DFT results

[DFT-LDA] trigonal CsRbZrF₆ in P-3m1: calculated energy band gap = 6.84 eV
[DFT (PBE)] tetragonal CsTlClI in P4mm, (110) surface, 3.5 Å thin film: mean nearest-neighbour distance = 3.179 Å, film thickness (nucleus to nucleus) = 0.000 Å, shortest nearest-neighbor distance = 2.800 Å